First-principles data

crystal & symmetry & case & theory & Sb Mössbauer isomer shift with respect to InSb [mm/s] & quadrupole coupling eQV_zz at the Sb site [mm/s] & principal EFG component V$_{zz}$ at the Sb site [×10²¹ V/m²] & η$_Q$(Sb) \\
\hline
Cs$_2$SbAs$_2$ & Fmmm, #69 & 121Sb Mössbauer effect & r²SCAN+rVV10 & -0.74 & 13.81 & -31.5 & 0.51 \\
barium palladium antimonide (BaPd$_2$Sb) & Pmmn, #59 & 121Sb Mössbauer effect & r²SCAN+rVV10 & 2.02 & 4.54 & -10.3 & 0.27 \\